| crystal | space group | method | result |
|---|---|---|---|
| CsGeIBr₂ | Amm2 | r2SCAN+rVV10 | conduction-band effective mass 0.14 m_0 |
| Th₄MoReC₄ | Cm | r²SCAN | volume per atom 18.6 Å^3/atom |